Calculated properties

Q: What does HSE06 (relaxed in HSE06) give for hydrogen interstitial (H_i) in a-In-Al-Zn-O with In:Al:Zn = 3:1:2 (mean over sites) (remark: a learned potential made the glass; not checked against measurements; some of its traps are shallow in r2SCAN, and may ionise in a larger cell)?
A: The relative energy of OH beside two trapped electrons with respect to the hydride (q = -1) is -0.59 eV.

Task: estimate the DD-PBE0 result for H at an interstitial site in amorphous In-Sc oxide (In:Sc = 5:1 at. ratio) (mean over sites) (remark: a learned potential made the glass; not checked against measurements; some of its traps are shallow in r2SCAN, and may ionise in a larger cell).
Answer: relative energy of OH beside two trapped electrons with respect to the hydride (q = -1) -0.40 eV

Q: What does HSE06 (relaxed in HSE06) give for interstitial H in amorphous In-Sn-Zn oxide (In:Sn:Zn = 3:1:2) (mean over sites) (remark: a learned potential made the glass; not checked against measurements; some of its traps are shallow in r2SCAN, and may ionise in a larger cell)?
A: The relative energy of OH beside two trapped electrons with respect to the hydride (q = -1) is -0.63 eV.

Q: What does DD-PBE0 give for interstitial H in amorphous In-Ti oxide (In:Ti = 5:1) (mean over sites) (remark: a learned potential made the glass; not checked against measurements; some of its traps are shallow in r2SCAN, and may ionise in a larger cell)?
A: The relative energy of OH beside two trapped electrons with respect to the hydride (q = -1) is -0.65 eV.